formula & space group & system & functional & remark & result \\
\hline
PbTiO3 (lead titanate) & No. 6 & gallium substitutional on lead, 1 in 6 & DFT (LDA) & doubtful & total magnetic moment per cell 1 μB \\
PbB2GeO6 & No. 148 & indium substitutional on lead, 1 in 4 & DFT (PBE) & - & total magnetic moment per cell 0.998 μB; largest local magnetic moment (spin contribution) 0.435 μB \\
ordered SnSe0.5S1.5 & - & neutral selenium vacancy in a sheet, 36-atom cell & DFT (PBEsol) & doubtful: the cell's symmetry or starting geometry may have kept it from a lower structure & total magnetic moment per cell 0.000 μB; largest local magnetic moment (spin contribution) 0.000 μB \\
BiSbSeTe2 & - & tin substitutional on antimony in a sheet, 1 in 4 & LAK & doubtful & total magnetic moment per cell 0.998 μB \\
GaAl2N3 & P3m1 & neutral N vacancy (next to 4 Al), 24-atom cell & WC & doubtful: the moment doesn't fit the electron count, so bands are partly filled on this k-mesh & total magnetic moment per cell 0.622 μB; largest local magnetic moment (spin contribution) 0.100 μB \\
TlI (thallium iodide) & No. 225 & tellurium substitutional on iodine, 1 in 16 & DFT (PBE) & doubtful & total magnetic moment per cell 0.248 μB; largest local magnetic moment (spin contribution) 0.056 μB \\
ordered Ge1.5Si1.5N4 & No. 174 & sulfur substitutional on nitrogen (next to 2 Ge and 1 Si), 1 in 16 & DFT (PBE) & - & total magnetic moment per cell 0.946 μB; largest local magnetic moment (spin contribution) 0.195 μB \\
B6P5As & No. 8 & neutral phosphorus vacancy (site 4 of 5), 36-atom cell & DFT (PBEsol) & doubtful: the moment doesn't fit the electron count, so bands are partly filled on this k-mesh & total magnetic moment per cell 0.558 μB; largest local magnetic moment (spin contribution) 0.064 μB \\